Calculated properties

- hydroxylated α-cristobalite SiO2(101) (single silanols, 4.9 OH/nm²), band of the Si-H stretch of SiH3 bonded to O (2 modes per cell) at the reacting site after the step Hf-O-H* + SiH3(NiPr2) → Hf-O-SiH3* + HNiPr2 (earlier: HfCl4 binds at O-H and loses Cl as HCl, then H2O replaces the grafted group's Cl with OH, releasing HCl (three times)), cell area 1.6 nm²: rev-vdW-DF2 (remark: the product may have lower forms) average bond length for the stretching mode 1.493 Å